First-principles data

Formula  Symmetry  Case  Theory  Calculated band gap [eV]  measured
triclinic C₁₆H₁₅  P-1  0.5 GPa  optB88-vdW  1.15  -
rhombohedral PdAuSn  R3m  -  DFT (PBEsol)  0.00  -
orthorhombic MgZr₄N₅  Immm  biaxially strained by -1.5% in the (001) plane  vdW-DF-C09  0.00  -
monoclinic Ba₂LaIrO₆  C2/m  -  vdW-DF2  0.00  -
tetragonal AgInSe₂  P4₂/m  uniaxial [100] strain of -1%  PBEsol+D3  2.25  unstrained AgInSe2 (chalcopyrite, I-42d): band gap 1.24 eV (300 K)
Ge3TeSeS4  -  sheet, on the lattice of Sn3TeSeS4  HSE06@PBE  0.95  -
hexagonal Pd₃Ni₁₃  P-6m2  10 GPa  HSE06 hybrid DFT  0.00  -
trigonal Sr₃NiAs₂O₉  P-3m1  -  r²SCAN+SOC  0.00  -